amorphous SiO₂ slab with an areal density of 4.1 OH per nm², etch step (*O)2SiF2 + HF(g) + NH3(g) → (*O)SiF3 + *OH + NH3(g) (HF breaking the Si-O back bond, with NH3 as the proton's relay), bonded neighbors of one Si in the initial state: F (1.58 Å), F (1.58 Å), O (1.59 Å), O (1.61 Å), lateral cell area 1.45 nm²; r2SCAN+rVV10 (remark: one patch of a glass that a learned potential made; one site of one small amorphous model; the reference surface relaxed to a lower form; the surface is metastable, as it has a lower form); d(Si–F) of the new bond in the product 1.58 angstrom; d(O–H) of the new bond in the product 0.96 angstrom
Si(111) with a full layer of H, one on each top Si atom, etch step (*Si)SiF3 + F2(g) → *SiF + SiF4(g) (F2 breaking the last Si-Si back bond; once the site has reacted with 2 HF), surface area of 1.15 nm² per cell; r2SCAN+rVV10; d(Si–F) of the new bond in the product 1.63 angstrom